DFT results

Q: What does r2SCAN meta-GGA give for Al23B48Lu (#191)?
A: The calculated energy gap is 0.0 eV.

Task: estimate the r²SCANh result for ordered Mg0.5Cd0.5SiAs2 (#7).
Answer: calculated direct gap Eg^dir 2.05 eV, density ρ 4.33 g/cm^3 and decomposition energy (negative if stable) 3 meV per atom

Q: What does the Wannier-Mott model (on r²SCAN's masses and permittivity) give for MgZn5O6 (C2) (remark: by the Wannier-Mott model)?
A: The calculated exciton binding energy Eb accounted for in the optical band gap is 0.14 eV.

Task: estimate the r2SCAN meta-GGA result for Al32CoN31 (#215).
Answer: volume 11 Å³ per atom

Task: estimate the r²SCAN+U+rVV10 result for CsMoO7Re (010) (#9).
Answer: surface energy γ 0.2 J/m^2

Task: estimate the the study of a defect (r²SCAN, against HSE06's band edges) result for V_O in Cd3Ge3O12Sc2 (#230).
Answer: ΔEf of the defect at midgap under optimal growth conditions for its formation 0.03 eV

Task: estimate the HSE06 hybrid DFT result for pyrochlore lutetium titanate (#227).
Answer: total magnetic moment per atom 0.0 μ_B/atom

Q: What does DFT (PBEsol) give for tellurium dioxide (TeO2) (#3)?
A: The calculated energy gap is 2.4 eV.
Experimentally, TeO2 (amorphous) has an optical gap of 3.79 eV (UV optical absorption).

Q: What does r²SCANh give for InO24Sn7Sr8 (#2)?
A: The total magnetic moment per atom is 0.0 μ_B/atom.

Q: What does r2SCAN meta-GGA give for B6N4O3 (#189)?
A: The total magnetic moment per atom is 0.0 μ_B/atom.

Task: estimate the HSE06 hybrid DFT result for Al2CdN4Si (#36).
Answer: calculated direct gap Eg^dir 3.63 eV and density ρ 4.68 g/cm^3

Q: What does r2SCAN meta-GGA give for CaLaYHfCON2 (P4/nmm)?
A: The density ρ is 6.96 g/cm^3, the decomposition energy (negative if stable) is 118 meV per atom, the cohesive energy Ec is 6.40 eV/atom and the D(EF) is 0.04 per eV per atom.

Task: estimate the r2SCAN meta-GGA result for Li7NiSn3 (#160).
Answer: total magnetic moment per atom 0.0 μ_B/atom

Q: What does r2SCAN meta-GGA give for La12UIr5O36 (P-1)?
A: The E_f is -2.6 eV/atom.

Task: estimate the G0W0 with spin-orbit coupling result for As2GeO7 (#4).
Answer: calculated energy gap 5.9 eV

Task: estimate the r2SCAN meta-GGA result for Hf8In4N5 (#164).
Answer: E_f -1.2 eV/atom

Q: What does r²SCAN+rVV10 give for Cu2HgSeSiTe3 (#8)?
A: The volume is 26 Å³ per atom.

Task: estimate the r2SCAN meta-GGA result for Cu2Mn4TeSe6S (R-3m).
Answer: E_f -0.6 eV/atom

Task: estimate the r2SCAN meta-GGA result for the (001) surface of Zn2PH2F3 (Pmmn).
Answer: valence band maximum below the vacuum level 6.2 eV

Task: estimate the an independent-particle absorption spectrum (r²SCAN, shifted to HSE06's gap) result for Al7Cu12Ga5S24 (#1) (gap: HSE06, wavelength: 589, thickness: 500).
Answer: calculated energy of the absorption threshold above the fundamental gap 0.09 eV, refractive index at a wavelength of 589 nm 2.58 and optical anisotropy Δn (589 nm) 0.042

Task: estimate the r²SCAN+U result for CoNi16O32Si7 (#1).
Answer: largest local moment 1.81 μB, magnetisation μ0M 0.14 T and FM stabilisation energy against the most favourable competing order -13 meV per magnetic atom

Q: What does r²SCAN+rVV10 give for B8C8Nd7S2SeTe2 (#1)?
A: The volume is 15 Å³ per atom.

Q: What does r2SCAN meta-GGA give for Bi8CaY7 (#225)?
A: The total magnetic moment per atom is 0.0 μ_B/atom.

Task: estimate the r2SCAN meta-GGA result for Ca2LiNZn (#123).
Answer: density ρ 2.81 g/cm^3, decomposition energy (negative if stable) 179 meV per atom, cohesive energy Ec 2.84 eV/atom and D(EF) 0.31 per eV per atom